Task: estimate the r²SCAN-D4//ωB97X-D3(BJ) result for electron-impact ion-pair formation from gas-phase GeCl(NH2) yielding GeCl⁺ and NH2⁻ (remark: not checked against measurements).
Answer: 0 K thermochemical threshold energy 10.59 eV

Q: What does PBE0-D3(BJ)//ωB97X-D3(BJ) give for the gas-phase dissociative ionization e⁻ + Co(C2H4) → Co + C2H4⁺ + 2 e⁻ (remark: not checked against measurements; a ground state's spin is unsure)?
A: The 0 K thermochemical threshold energy is 10.99 eV.